DFT results

When the (103) surface plane of SrGeOSe2 (P2_12_12_1) is calculated with r2SCAN+rVV10, the specific surface energy is 0.62 J/m².